non-crystalline HfAl2O5
functional: r2SCAN on r2SCAN+rVV10 cells
remark: a learned potential made the glass
static dielectric constant: 13.56
electronic dielectric constant: 3.38